Computed values

We ran revPBE on CsRbAgInCl$_{6}$ (F$\bar{4}$3m, no. 216) (remark: doubtful: the cell and its end members may not have kept one structure) and found that its E$_{mix}$ (ref. Cs$_{2}$AgInCl$_{6}$ and Rb$_{2}$AgInCl$_{6}$, both Fm$\bar{3}$m) is 0.500 meV atom⁻¹.